DFT results

Formula  Space group  System  Functional  Remark  Result
Rh(CH2CHCH2)(CO) on MnP-type RhSi(011), Si-terminated, in the b < a < c axis setting  -  -  r2SCAN+rVV10//rev-vdW-DF2  the same calculation in rev-vdW-DF2 missed its lab check  formation energy (reference phases: Rh(s), CH4(g), H2O(g), H2(g)) 3.55 eV
amorphous HfO2 with a surface OH density of 6.7 nm⁻²  -  N atom (bonded to 2 C and Zr; one of 2 alike) of intact adsorbed Zr(NMe2)4, coverage 0.84 per nm²  r2SCAN ΔSCF on r2SCAN+rVV10 geometries  not checked against measurements; one small patch, and a learned potential made the glass; at best metastable, as a reacted form is lower; a bond of the surface opens  N 1s core-level shift relative to N bonded to 2 C and Zr in gas-phase Zr(NMe2)4 -0.70 eV; ΔE_B(N 1s), initial-state part (vs. N bound to 2 C and Zr in gas-phase Zr(NMe2)4) 0.05 eV; final-state (screening) part of the N 1s shift (relative to N bonded to 2 C and Zr in gaseous Zr(NMe2)4) -0.75 eV
gas-phase reaction GaHMe2 → GaMe2 + H  -  -  a collision-limit estimate on r2SCAN-D4//PBE0-D3(BJ)  not checked against measurements  upper-limit estimate of log10(k_∞ / s⁻¹) at T = 200 °C -19.4; upper-limit estimate of log10(k_∞ / s⁻¹) at T = 300 °C -13.1; upper-limit estimate of log10(k_∞ / s⁻¹) at T = 400 °C -8.7
*OSiO → *SiO + *O over Mo(321)  -  -  rev-vdW-DF2  this method missed its lab check  transition-state energy relative to the adsorbed reactant 0.29 eV
*CF2O → *CF2 + *O over Ir(111)  -  -  rev-vdW-DF2  -  TS O···C distance (bond cleavage) 2.07 Å; imaginary frequency of the transition state (magnitude, rigid slab) 376 1/cm; net QTAIM charge on the adsorbate in the transition state -0.73 e; ZPE difference between transition state and initial state -0.04 eV
amorphous InGaZnO_x (In/Ga/Zn molar ratio 4/2/3)  -  O atom (neighbours In at 2.12 Å (which has 6 O), In at 2.15 Å (4 O), In at 2.16 Å (5 O), In at 2.27 Å (6 O); 2.86 Å from the defect) at an O vacancy (charge +1; the missing O was bonded to 2 In and 1 Zn; nearest metals In at 2.0 Å, Zn at 2.1 Å, In at 2.2 Å, Ga at 3.5 Å and In at 3.5 Å)  LAK on r2SCAN geometries  a learned potential made the glass; it may ionize in a larger cell; this form is never the stable one in HSE06  s-orbital spin population in the atom's PAW sphere 0.006 electrons; atomic p spin population (PAW sphere) 0.036 electrons
the reaction cyclo[CH(SiCl)CHCHCHCH]* → cyclo[CH(Si)CHCHCHCH]* + Cl* on Si-terminated TiSi(210) (axes b < c < a)  -  -  rev-vdW-DF2  -  TS Cl···Si distance (bond cleavage) 2.96 Å; imaginary frequency of the transition state (magnitude, rigid slab) 62 1/cm; net QTAIM charge on the adsorbate in the transition state -0.72 e; ZPE difference between transition state and initial state -0.02 eV
V_O defect in amorphous In-Ga-Zn oxide, In/Ga/Zn = 1/4/1  -  174-atom sample no. 4  HSE06 (relaxed in HSE06) + transition-state theory with r2SCAN prefactors  a learned potential made the glass; not checked against measurements  log10(D [cm²/s]) (q = +2, T = 100 °C) -15.0; log10(D [cm²/s]) (q = +2, T = 200 °C) -12.0; log10(D [cm²/s]) (q = +2, T = 300 °C) -10.1; log10(D [cm²/s]) (q = +2, T = 400 °C) -8.8
InF3 (bulk)  R-3c  etch reaction InF3(s) + PMe3(g) → InF3(PMe3)(g)  r2SCAN+rVV10  -  overall reaction energy per atom removed 1.92 eV
pristine W(110)  -  ordered monolayer of the sulfonic acid C10H5F17O3S (R-SO3H → RSO3* + ½ H2, R = 1H,1H,2H,2H-perfluorodecyl)  optB88-vdW on rev-vdW-DF2 geometries  not checked against measurements; a small difference, which magnifies errors  ΔE_rxn per additional molecule for a coverage change from 2.36 to 2.83 nm⁻² (exothermic if negative) -3.9 eV; ΔE_rxn per additional molecule for a coverage change from 2.83 to 3.54 nm⁻² (exothermic if negative) -3.7 eV
gas-phase ligand-exchange reaction Pt(CH3)2(CO)2 + BH3 → PtH(CH3)(CO)2 + BH2CH3  -  -  transition-state theory with Eckart tunneling on PW6B95-D3(BJ)//ωB97X-D3(BJ)  not checked against measurements; overstated, as the saddle lies below the reactants  log10(k_∞/cm³ molecule⁻¹ s⁻¹) at 100 °C -14.5; log10(k_∞/cm³ molecule⁻¹ s⁻¹) at 200 °C -14.3; log10(k_∞/cm³ molecule⁻¹ s⁻¹) at 300 °C -14.1; log10(k_∞/cm³ molecule⁻¹ s⁻¹) at 400 °C -14.0
In-Ga-O in the amorphous phase (In:Ga at. ratio 1:1)  -  Ga atom (neighbours O at 1.82, 1.86, 1.92 and 1.93 Å; nearest metal Ga at 2.93 Å; 1.76 Å from the defect) at an O vacancy (charge +1; the missing O was bonded to 3 Ga; nearest metals Ga at 1.8 Å, Ga at 2.0 Å, Ga at 2.5 Å, In at 3.4 Å and Ga at 3.9 Å)  DFT-r2SCAN  a learned potential made the glass; it may ionize in a larger cell; this form is never the stable one in HSE06  s-orbital spin population in the atom's PAW sphere 0.005 electrons; atomic p spin population (PAW sphere) 0.005 electrons; d-orbital spin population in the atom's PAW sphere 0.003 electrons
amorphous In-Ga-Zn oxide (In:Ga:Zn = 2:1:1)  -  O atom (bonded to 2 In and 1 Zn at 1.88 to 2.12 Å), defect-free, quenched sample 4  HSE06 on r2SCAN geometries  such values missed their lab check; a learned potential made the glass  C_Q(¹⁷O) 4.30 MHz
H:Si(001)-2×1  -  reaction SnCl2(g) + H* → SnHCl2* (insertion in a surface bond) at a surface Ge atom next to Si, 2.36 nm² cell  transition-state theory on HSE06-D3(BJ)//r2SCAN+rVV10 with a ωB97M-V cluster correction  not checked against measurements  log10 of the rate constant (s⁻¹) for reaction from the adsorbed state at 800 °C 5.5; log10 of the rate constant (s⁻¹) for reaction from the adsorbed state at 1000 °C 6.6
C-type Y2O3  -  interstitial Mg atom  DD-RSH-CAM  a further charge may be stable; a lower state may be missing; this method missed its lab check  maximum stable charge state, q_max 2 e; lowest stable charge state q 0.00 e
amorphous SiO2 surface with 4.1 OH groups per nm²  -  band of the bend of CH bonded to two C and Hf (mixed with the C-C stretch of CH bonded to two C and Hf; the 2nd highest in wavenumber of 5 such; 2 modes per cell) at the reacting site before the step O-H* + O-Hf(C5H5)(NMe2)2* → (O)2Hf(C5H5)(NMe2)* + HNMe2 (earlier: HfCp(NMe2)3 binds at O-H and loses NMe2 as HNMe2), 1.5 nm² cell  r2SCAN+rVV10  such values missed their lab check in r2SCAN+rVV10; one small patch, and a learned potential made the glass  intensity-weighted mean harmonic frequency 1086 1/cm
a-TiO2 (4.1 OH nm⁻²) with adsorbed Mo(CO)5 formed from Mo(CO)6 by release of CO  -  reaction Mo(CO)5* + H2 → Mo(CO)4(H2)* + CO, 1.46 nm² cell  HSE06-D3(BJ)//r2SCAN+rVV10  not checked against measurements; one patch of a glass that a learned potential made; the ligand could probably leave far faster unaided  surface reaction barrier starting from the adsorbed state 1.09 eV; transition-state energy referenced to the reactants at infinite separation 1.00 eV
amorphous InGaZnO_x (In/Ga/Zn molar ratio 1/3/2)  -  Zn atom (bonded to 4 O at 1.93 to 2.05 Å) (the lower in coupling of 2 such), defect-free, quenched sample 2  DFT-r2SCAN  such values missed their lab check; a learned potential made the glass  C_Q(⁶⁷Zn) -20.3 MHz; quadrupolar asymmetry parameter η_Q 0.69
the gas-phase ligand exchange Cu(iPr-amd) + BH3 → CuH + BH2N(C(CH3)(NCH(CH3)2))(CH(CH3)2)  -  iPr-amd: N,N'-diisopropylacetamidinate  ωB97X-D3(BJ)  -  length of the newly formed Cu–H bond in the first product 1.49 Å; Mayer bond order of the new Cu-H bond in the first product 1.02; Hirshfeld charge q(Cu) in the first product 0.20 e; interatomic distance R(B-N) of the newly created bond in the second product 1.60 Å; Mayer bond order between the newly bonded B and N atoms in the second product 1.62; q_Hirshfeld(B) in product 2 0.02 e
gas-phase oxidative addition Ir(EtCp) + SiH2Cl2 → IrH(SiHCl2)(EtCp)  -  -  r2SCAN-D4//ωB97X-D3(BJ)  the same calculation in ωB97M-V missed its lab check on transition metals' reaction enthalpies; strong spin-orbit coupling is left out  ΔH_rxn at 298 K -360.6 kJ mol⁻¹
amorphous InGaZnO4 with a surface OH concentration of 6.9 per nm²  -  reaction O-H* + O-BCl2* → (O)2BCl* + HCl (later ligand exchange; following O-H* + BCl3 → O-BCl2* + HCl; the grafted B is bonded to one O and one OH of the surface), 1.16 nm² cell  ωB97M-V//r2SCAN+rVV10  not checked against measurements; one patch of a glass that a learned potential made; the initial surface has a lower form  reaction energy ΔE_r to the isolated products 0.53 eV; ΔE_rxn (adsorbed products, before desorption) 0.11 eV
reaction Ni(dmap)* + H* → Ni* + Hdmap* on Si-terminated NiSi2(111)  -  Hdmap: 1-dimethylamino-2-propanol, dmap: 1-dimethylamino-2-propoxide  rev-vdW-DF2  this method missed its lab check; the saddle is only one stage's, and another may be higher; DFT didn't follow the whole path  E_TS − E_IS, with the reactants adsorbed separately as the initial state 2.00 eV
B substituting for Si at the coincidence interface of C54 TiSi2(001) with two sheets of graphene  -  substituting for Si 2.3 Å from the interface plane, one solute atom per 0.59 nm², matched at 1:4 surface cells, rotated by 0.1°, graphene strained by -2.8% and -3.4%, with a the shortest axis and c the longest  r2SCAN+rVV10  not checked against measurements; an idealized interface, with no sites tried inside the graphene; the solute relaxes over 1 Å off that site  segregation energy E_seg (zero: solute substituting in bulk TiSi2, negative: bound) -0.45 eV
layered hexagonal ZnO doped with 33.3 cat% Mg, held flat  -  clamped to the wurtzite phase's (0001) plane at +1% biaxial strain, one quasi-random Zn32Mg16O48 cell  r2SCAN+rVV10  -  mean Bader net atomic charge on zinc 1.30 e; mean Bader net atomic charge on magnesium 1.74 e; mean Bader net atomic charge on oxygen -1.44 e
polar orthorhombic (Pca21) Hf0.5Zr0.5O2 with La on 6.25% of the cation sites and Ta on 6.25% of the cation sites  -  (001) film at 0% biaxial strain, one quasi-random Hf14Zr14La2Ta2O64 cell, single domain, axis 1 the long one and 3 along the polarization as counted from fluorite  r2SCAN+rVV10  not checked against measurements  stiffness matrix element C44 87 GPa; stiffness matrix element C55 84 GPa; stiffness matrix element C66 122 GPa
the gas-phase reaction Al(OtBu)3 + H2O → Al(OH)(OtBu)2 + tBuOH  -  -  ωB97M-V//PBE0-D3(BJ)  not checked against measurements  enthalpy of reaction at 298 K 4.8 kJ mol⁻¹; G(products) − G(reactants) at 298 K and 1 bar -8 kJ mol⁻¹; G(products) − G(reactants) at 500 K and 1 bar -19 kJ mol⁻¹; G(products) − G(reactants) at 700 K and 1 bar -31 kJ mol⁻¹
the reaction CH3C(CH2)NCCH3* → CH3CNC(CH2)CH2* + H* on Al-terminated θ-CuAl2(001)  -  -  rev-vdW-DF2  -  TS C···H distance (bond cleavage) 1.79 Å; imaginary frequency of the transition state (magnitude, rigid slab) 840 1/cm; net QTAIM charge on the adsorbate in the transition state -2.93 e; ZPE difference between transition state and initial state -0.20 eV
2H-MoSe2  P63/mmc  Si atom occupying a Se lattice site  r2SCAN+rVV10 with HSE06 band edges  unreliable, as a larger cell changes the relaxation energy greatly  lattice relaxation energy for electron capture by the 0 charge state 0.19 eV; mean phonon energy E_ph for capture of an electron by the 0 charge state 32 meV
rutile TiO2 with 2 Ti replaced by Al and 1 oxygen vacancy in a supercell of 8 formula units  -  lowest arrangement found, (110) film at 0% biaxial strain, space group Cm, the ideal rutile cell's axes a ≤ b, single domain at 0 K and fixed strain  r2SCAN+rVV10 with PBEsol's Born charges and ε∞  this method missed its lab check; undoped rutile TiO2 comes out much too soft  isotropic average of the static dielectric tensor 42.0; static dielectric constant perpendicular to the film 30.7; static dielectric constant along a 29.4; static ε_r along b 29.4; total (ionic + electronic) dielectric constant in the c direction 67.2
the aqueous conversion of [TiOF(H2O)4]⁺ (distorted octahedral, singlet) to [TiF(OH)2(H2O)3]⁺ (octahedral, singlet)  -  balanced by liquid water  PBE0-D3(BJ)/SMD//B3LYP-D4 with no outer waters  not checked against measurements  ΔG⦵ at 25 °C -8.9 kJ mol⁻¹
HfO2:Bi (Pca2₁, 12.5% cation-site substitution, 3.12% of O sites vacant for charge balance)  -  stress-free, one quasi-random Hf28Bi4O62 cell  DFT-r2SCAN  not checked against measurements  lattice parameter a 5.338 Å; b-axis lattice parameter 5.086 Å; lattice constant c 5.118 Å
(110) generalized stacking fault at u = 0.5b (b = 1/2[1-11]) in a bcc W0.5Mo0.5 random solid solution  -  without segregation  PBEsol on r2SCAN geometries  not checked against measurements  gamma-surface energy (GSFE) 1668 mJ/m²